Calculated properties

Calculations on ordered Mg<sub>0.625</sub>Hg<sub>0.375</sub> in P6<sub>3</sub>/mcm with r²SCAN yield a shear modulus of 26.6 GPa, a Young's modulus of 67.2 GPa, a Poisson ratio of 0.26, a density of 6.96 g/cm³, a hydrostatic bulk modulus of 46.9 GPa and a universal anisotropy index of 0.09.
Calculations on TiAg<sub>2</sub>SrF<sub>8</sub> in P2/m with r²SCAN yield a shear modulus of 16.9 GPa, a Young's modulus of 44.7 GPa, a Poisson ratio of 0.33, a density of 4.68 g/cm³, a hydrostatic bulk modulus of 37.0 GPa and a universal anisotropy index of 1.2.
With r²SCAN, we obtain for Co4Ni8Pt in C2/m a shear modulus of 87.7 GPa, a Young's modulus of 232 GPa, a Poisson ratio of 0.32, a density of 10.4 g/cm³, a hydrostatic bulk modulus of 217 GPa and a universal anisotropy index of 2.1.
With r²SCAN, we obtain for PtPd<sub>3</sub>Hf<sub>2</sub> in P4mm a shear modulus of 48.8 GPa, a Young's modulus of 134 GPa, a Poisson ratio of 0.38, a density of 14.3 g/cm³, a hydrostatic bulk modulus of 180 GPa and a universal anisotropy index of 4.3.
Calculations on AlZn<sub>5</sub>Ca<sub>6</sub> in Cmmm with r²SCAN yield a shear modulus of 24.0 GPa, a Young's modulus of 59.1 GPa, a Poisson ratio of 0.23, a density of 3.34 g/cm³, a hydrostatic bulk modulus of 36.9 GPa and a universal anisotropy index of 1.4.
Calculations on Pd6Cu3Ag2 in R-3m with r²SCAN yield a shear modulus of 55.0 GPa, a Young's modulus of 148 GPa, a Poisson ratio of 0.35, a density of 10.9 g/cm³, a hydrostatic bulk modulus of 161 GPa and a universal anisotropy index of 1.2.
With r²SCAN, we obtain for LaAsS3 in Pna21 a shear modulus of 20.3 GPa, a Young's modulus of 53.1 GPa, a Poisson ratio of 0.31, a density of 4.30 g/cm³, a hydrostatic bulk modulus of 45.9 GPa and a universal anisotropy index of 0.53.
With r²SCAN, we obtain for Zn3LiRb4F12 in #229 a shear modulus of 30.6 GPa, a Young's modulus of 78.7 GPa, a Poisson ratio of 0.29, a density of 4.66 g/cm³, a hydrostatic bulk modulus of 61.6 GPa and a universal anisotropy index of 0.62.
With r²SCAN, we obtain for ordered Ta<sub>0.75</sub>Nb<sub>0.25</sub>Mo<sub>2</sub> in Immm a shear modulus of 113 GPa, a Young's modulus of 295 GPa, a Poisson ratio of 0.30, a density of 11.9 g/cm³, a hydrostatic bulk modulus of 250 GPa and a universal anisotropy index of 0.20.
Calculations on Au<sub>3</sub>AgY<sub>2</sub> in P4mm with r²SCAN yield a shear modulus of 35.9 GPa, a Young's modulus of 96.1 GPa, a Poisson ratio of 0.34, a density of 11.6 g/cm³, a hydrostatic bulk modulus of 97.7 GPa and a universal anisotropy index of 1.1.
With r2SCAN+rVV10, we obtain for MoFeTe<sub>2</sub> in P3m1 a shear modulus of 23.2 GPa, a Young's modulus of 59.0 GPa, a Poisson ratio of 0.27, a density of 7.28 g/cm³, a hydrostatic bulk modulus of 33.8 GPa and a universal anisotropy index of 4.0.
With r²SCAN, we obtain for Sn<sub>5</sub>Ba in Immm a shear modulus of 22.2 GPa, a Young's modulus of 56.6 GPa, a Poisson ratio of 0.27, a density of 6.53 g/cm³, a hydrostatic bulk modulus of 41.0 GPa and a universal anisotropy index of 0.46.
Calculations on CuCoV4O12 in P1 with r2SCAN+U yield a shear modulus of 32.8 GPa, a Young's modulus of 85.0 GPa, a Poisson ratio of 0.30, a density of 3.63 g/cm³, a hydrostatic bulk modulus of 67.4 GPa and a universal anisotropy index of 0.38.
Calculations on C12H8O4 in P-1 with r2SCAN+rVV10 yield a shear modulus of 11.8 GPa, a Young's modulus of 30.9 GPa, a Poisson ratio of 0.31, a density of 1.65 g/cm³, a hydrostatic bulk modulus of 14.9 GPa and a universal anisotropy index of 37.
Calculations on Pd<sub>9</sub>NbMg<sub>2</sub> in P4/mmm with r²SCAN yield a shear modulus of 60.9 GPa, a Young's modulus of 162 GPa, a Poisson ratio of 0.33, a density of 9.99 g/cm³, a hydrostatic bulk modulus of 159 GPa and a universal anisotropy index of 1.2.
With r2SCAN+rVV10, we obtain for Y<sub>5</sub>Se<sub>6</sub> in C2/m a shear modulus of 42.6 GPa, a Young's modulus of 106 GPa, a Poisson ratio of 0.24, a density of 5.47 g/cm³, a hydrostatic bulk modulus of 68.3 GPa and a universal anisotropy index of 1.2.
With r²SCAN, we obtain for Co<sub>2</sub>SrGeN in Cmcm a shear modulus of 71.3 GPa, a Young's modulus of 175 GPa, a Poisson ratio of 0.23, a density of 6.61 g/cm³, a hydrostatic bulk modulus of 108 GPa and a universal anisotropy index of 0.32.
With r²SCAN, we obtain for PdTb2BaO5 in #127 a shear modulus of 70.1 GPa, a Young's modulus of 182 GPa, a Poisson ratio of 0.30, a density of 8.48 g/cm³, a hydrostatic bulk modulus of 148 GPa and a universal anisotropy index of 0.27.
Calculations on In<sub>5</sub>Ag<sub>4</sub>La<sub>2</sub> in Immm with r²SCAN yield a shear modulus of 24.0 GPa, a Young's modulus of 64.0 GPa, a Poisson ratio of 0.33, a density of 8.07 g/cm³, a hydrostatic bulk modulus of 61.1 GPa and a universal anisotropy index of 1.4.
Calculations on PtRhYCa in P4mm with r²SCAN yield a shear modulus of 34.2 GPa, a Young's modulus of 90.8 GPa, a Poisson ratio of 0.33, a density of 8.64 g/cm³, a hydrostatic bulk modulus of 87.8 GPa and a universal anisotropy index of 0.44.
With r²SCAN, we obtain for Y<sub>4</sub>PSe<sub>2</sub>S in P2/m a shear modulus of 53.4 GPa, a Young's modulus of 133 GPa, a Poisson ratio of 0.24, a density of 5.20 g/cm³, a hydrostatic bulk modulus of 86.1 GPa and a universal anisotropy index of 0.95.
Calculations on PdRuLa<sub>2</sub> in Amm2 with r²SCAN yield a shear modulus of 18.1 GPa, a Young's modulus of 49.8 GPa, a Poisson ratio of 0.38, a density of 8.25 g/cm³, a hydrostatic bulk modulus of 66.9 GPa and a universal anisotropy index of 1.5.
Calculations on Au<sub>2</sub>SrSi<sub>2</sub> in I4/mmm with r²SCAN yield a shear modulus of 20.3 GPa, a Young's modulus of 56.1 GPa, a Poisson ratio of 0.38, a density of 8.65 g/cm³, a hydrostatic bulk modulus of 80.3 GPa and a universal anisotropy index of 0.18.
Calculations on Sc6InAl5 in Immm with r²SCAN yield a shear modulus of 41.5 GPa, a Young's modulus of 106 GPa, a Poisson ratio of 0.28, a density of 3.65 g/cm³, a hydrostatic bulk modulus of 80.0 GPa and a universal anisotropy index of 7.6.
With r²SCAN, we obtain for ZnPd<sub>3</sub>Sr<sub>3</sub> in Cmcm a shear modulus of 22.5 GPa, a Young's modulus of 59.0 GPa, a Poisson ratio of 0.31, a density of 6.13 g/cm³, a hydrostatic bulk modulus of 51.2 GPa and a universal anisotropy index of 0.13.
Calculations on Zr2CoAl3 in P63/mmc with r²SCAN yield a shear modulus of 93.5 GPa, a Young's modulus of 225 GPa, a Poisson ratio of 0.21, a density of 5.37 g/cm³, a hydrostatic bulk modulus of 128 GPa and a universal anisotropy index of 0.00.
Calculations on MnTiS<sub>3</sub>O<sub>12</sub> in R3c with r2SCAN+U yield a shear modulus of 30.8 GPa, a Young's modulus of 78.4 GPa, a Poisson ratio of 0.27, a density of 2.76 g/cm³, a hydrostatic bulk modulus of 44.8 GPa and a universal anisotropy index of 3.5.
With r²SCAN, we obtain for GaZn<sub>3</sub>Pt<sub>4</sub>Sr<sub>2</sub> in P-4m2 a shear modulus of 26.7 GPa, a Young's modulus of 73.7 GPa, a Poisson ratio of 0.38, a density of 10.4 g/cm³, a hydrostatic bulk modulus of 99.8 GPa and a universal anisotropy index of 0.62.
Measurements on LiIn (Fd-3m) find a density of 5.158 g/cm³ (single crystal, 293 K) and a bulk modulus of 47 GPa. Calculations on LiIn in Fd-3m with r²SCAN yield a shear modulus of 19.8 GPa, a Young's modulus of 50.9 GPa, a Poisson ratio of 0.29, a density of 5.08 g/cm³, a hydrostatic bulk modulus of 39.5 GPa and a universal anisotropy index of 4.0.
With r²SCAN, we obtain for Co<sub>2</sub>Zr<sub>8</sub>N in C2/m a shear modulus of 53.0 GPa, a Young's modulus of 138 GPa, a Poisson ratio of 0.30, a density of 6.89 g/cm³, a hydrostatic bulk modulus of 113 GPa and a universal anisotropy index of 0.32.
As measured, TiO2 (phase not stated) has a Poisson's ratio of 0.28 (polycrystal, 298 K) and a bulk modulus of 214 GPa (adiabatic). As measured, TiO2 (rutile, P42/mnm) has a density of 4.23 g/cm³. As measured, TiO2 (tetragonal) has a shear modulus of 113 GPa (polycrystal, 293 K) and a Young's modulus of 283 GPa. With r²SCAN, we obtain for TiO2 in Pnma a shear modulus of 23.0 GPa, a Young's modulus of 52.1 GPa, a Poisson ratio of 0.13, a density of 2.70 g/cm³, a hydrostatic bulk modulus of 11.9 GPa and a universal anisotropy index of 7.5.
With r²SCAN, we obtain for NiCoMg in Amm2 a shear modulus of 61.5 GPa, a Young's modulus of 159 GPa, a Poisson ratio of 0.29, a density of 6.03 g/cm³, a hydrostatic bulk modulus of 127 GPa and a universal anisotropy index of 0.16.